1. AlGeBr5 in Cc: r2SCAN+rVV10 V/N 33.1 Å³ per atom
2. Cs3UBr2Cl6 in C2/m: r2SCAN+U V/N 40.8 Å³ per atom
3. Fe2RhPt5 in Pbam: r2SCAN V/N 14.5 Å³ per atom
4. Y12In3Al in P4/mmm: r2SCAN V/N 28.6 Å³ per atom
5. LiIn2PuBr6 in R-3: r2SCAN+rVV10 V/N 31.8 Å³ per atom
6. TlCr3V2S8 in Cm: r2SCAN V/N 18.5 Å³ per atom
7. VW2Si6 in C222: r2SCAN V/N 13.1 Å³ per atom
8. V2Co3Ga3 in Immm: r2SCAN V/N 12.1 Å³ per atom